Calculated properties

compound & space group & system & method & remark & result \\
\hline
gas-phase reaction NbH5 → NbH4 + H & - & - & PBE0-D3(BJ) & - & Nb-L bond length in the reactant (L = leaving ligand, bound through H) 1.774 Å; total WMBO to the leaving ligand 0.93; inverse compliance constant of the breaking bond 186 N/m; Bader charge of the leaving ligand in the reactant -0.48 e; electronic dissociation energy to unrelaxed fragments 297 kJ/mol \\
Si-N bond-breaking reaction in wet etching of silicon nitride by aqueous H$_3$PO$_4$ plus H$_3$O⁺ (cluster model Si(NHSiH$_3$)$_3$-NH$_2$) & - & 1 M pre-complexed etchant, +3 explicit H2O, associative route & ωB97M-V/SMD//B3LYP-D4 & this method missed its lab check; the change with temperature is unreliable; ωB97M-V's Si-N barriers are far below those from measured etch rates & ΔG‡(80 °C, largest rise from reactants or any earlier minimum) 15.1 kJ/mol; log10(k$_{Eyring}$/s⁻¹) per bond at 80 °C with 1 mol/L pre-associated etchant 10.6; ΔG‡(160 °C, largest rise from reactants or any earlier minimum) 20.1 kJ/mol; log10(k$_{Eyring}$/s⁻¹) per bond at 160 °C with 1 mol/L pre-associated etchant 10.5 \\
bare Si$_{0.75}$Ge$_{0.25}$(001)-2×1 surface, epitaxially strained to silicon (−1.0%) & - & reaction SiH3CH3(g) → SiH2CH3* + H* (dissociative adsorption; SiH2CH3 goes to the Ge atom and H to the Si atom) at the two atoms of one dimer (bare Si and bare Ge), lateral cell area of 2.36 nm² & r2SCAN+rVV10 & one random arrangement of the alloy & formed Si-Ge bond length in the final state (FS) 2.38 Å; formed H-Si bond length in the final state (FS) 1.49 Å \\
ferroelectric LiNbO3 & R3c & Ta on Nb's site & DD-RSH-CAM & a further charge may be stable & minimum stable charge state 0.00 e \\
amorphous SiO$_2$ with 4.1 OH/nm² & - & reaction O-H* + Ru(cymene)(chd) → O-Ru(cymene)(chd·H)* (Ru(cymene)(chd) = (1,3-cyclohexadiene)(p-cymene)ruthenium) at a full inhibitor layer of (dimethylamino)trimethylsilane (bound by SiMe3(NMe2) + H* → SiC3H9* + C2H7N; 2.8 per nm²), A = 1.45 nm², P = 10 Pa & transition-state theory on ωB97M-V//r2SCAN+rVV10 & not checked against measurements; a spectator ligand has slipped on or left its metal; one patch of a glass that a learned potential made; the product can fall back, so it assumes a further step that takes 1 s; the slab has a lower form; with estimated vibrations & log₁₀ of the net reaction rate per surface site (s⁻¹) at 150 °C, side reactions ignored -33.5; log₁₀ of the net reaction rate per surface site (s⁻¹) at 250 °C, side reactions ignored -29.6; log₁₀ of the net reaction rate per surface site (s⁻¹) at 350 °C, side reactions ignored -27.4 \\
bare Mo(110) surface & - & reaction Mo(PhEt)2 → C16H19Mo* + H* (by C-H scission; Mo(PhEt)2 = bis(ethylbenzene)molybdenum) at a full inhibitor layer of acetic acid (bound by AcOH → C2H3O* + O* + ½ H2; 3.9 per nm²), slab cell with a surface area of 1.54 nm² & optB88-vdW//r2SCAN+rVV10 & not checked against measurements & transition-state energy relative to the separated reactants 1.38 eV; transition-state destabilization by the inhibitor (positive if raised), inhibited minus uninhibited surface at their respective best sites 4.24 eV; final-state energy with products adsorbed, relative to reactants at infinite separation 0.71 eV \\
aqueous-phase Si–N bond cleavage by H2O, aided by F⁻, in the SiN_x model cluster Si(OH)$_3$-N(SiH$_3$)$_2$ & - & microsolvated by 3 additional H2O, c(etchant) = 1 mol/L, direct path without an adduct & LC-ωPBE-D3(BJ)/SMD//B3LYP-D4 & this method missed its lab check; ωB97M-V's Si-N barriers are far below those from measured etch rates & ΔG‡(25 °C, largest rise from reactants or any earlier minimum) 98.2 kJ/mol; lg(k/s⁻¹) per bond from Eyring theory at 25 °C and c(etchant) = 1 mol/L -4.4 \\
beta-Si3N4 & P63/m & Mg on Si's site next to a vacancy of N, charge -1, Cs symmetry, local vibrational mode: the highest of 2, mostly of atoms other than the defect's Mg & RPBE at r2SCAN's lattice & - & harmonic wavenumber ν̃ 1188 cm⁻¹ \\
monoclinic HfO$_2$ & P2$_1$/c & Mo$_{i}$ defect, charge -3, spin 1/2, about C1 symmetry, nucleus: Hf with 7 O at 2.06 to 2.34 Å and 1 Mo at 2.73 Å, 2.73 Å from the atom with the most spin & HSE06 & hardly checked against measurements for such a metal; this charge is never the stable one; the orbital term is left out, and may be large; the isotropic part lacks core polarization & isotropic hyperfine coupling constant of ¹⁷⁷Hf 35.9 MHz; axial part (A∥ − A$_{iso}$)/2 of the ¹⁷⁷Hf hyperfine tensor 2.85 MHz \\
bare W(110) surface & - & reaction C5H13O2Si* + H2 → C5H14O2Si + H* at a full inhibitor layer of trimethoxy(propyl)silane (bound by Si(nPr)(OMe)3 → SiC5H13O2* + CH2O* + ½ H2; 2.0 per nm²), slab cell with a surface area of 1.48 nm² & optB88-vdW//r2SCAN+rVV10 & r2SCAN+rVV10 missed its lab check on layers' densities and losses; the reference surface relaxed to a lower form & final-state energy with products adsorbed, relative to reactants at infinite separation -0.02 eV; reaction energy to the fully separated products, referenced to the separated reactants 1.37 eV; desorption energy of the gaseous by-product 1.39 eV \\
otherwise clean silicon (001)-2×1 surface with one arsenic atom just beneath the site & - & reaction H* + H* → H2(g) (recombinative desorption) at the two atoms of one dimer (Si-H and Si-H), lateral cell area of 2.36 nm² & RPBE//r2SCAN+rVV10 & r2SCAN+rVV10 missed its lab check on barriers & activation energy 2.47 eV; E$_b$,rev referenced to the adsorbed products 0.75 eV \\
aqueous conversion of [Al(C2H4NO2)(OH)(H2O)3]⁺ (octahedral, singlet, ligand bound by 1 amine N and 1 carboxyl O) to [Al(C2H5NO2)(OH)2(H2O)3]⁺ (octahedral, singlet, ligand bound by 1 carboxyl O, protonated at amine N) & - & balanced by liquid water; ligand, in any protonation state: glycinate & ωB97M-V/SMD//B3LYP-D4 with no outer waters & not checked against measurements & standard Gibbs free energy change at 25 °C 23.9 kJ/mol \\